With rev-vdW-DF2, we obtain for Nb1 Sn1 Y1 [P4/nmm] a formation energy of -0.48 eV/atom.
With PET-MAD-S 1.6 (machine-learned potential), we obtain for Mo1 Pt4 V1 [Pmmm] a formation energy of -0.48 eV/atom.
With HSE06, we obtain for Cu1 Ge1 Sn1 [F-43m] (remark: doubtful: it includes the strain energy of another functional's geometry) a formation energy of 0.15 eV/atom.
With r2SCAN, we obtain for Ba1 O3 Sr2 [P-3m1] a formation energy of -2.89 eV/atom.